triclinic H3Se2 (P1, #1), at 1 GPa / LDA / theoretical E_g^dir 1.834 eV
hexagonal ordered Ta0.5Nb0.5C (P-6m2, #187), at 5 GPa / GGA-PBEsol / atomic volume 10.8 Å³ per atom
tetragonal Zn3Cr (I4/mmm, #139) / HSE / net magnetization 0.98 Bohr magnetons per atom
ScFe2Ga4 (I4/mmm), at 6 GPa / MS1 / net magnetization 0.52 Bohr magnetons per atom